Calculations on WRu4Al3 (I4/mmm) (-0.75% uniaxial strain along [100]) with PBEsol yield a lowest optical phonon at the zone centre (negative if imaginary) of 131.5 cm⁻¹.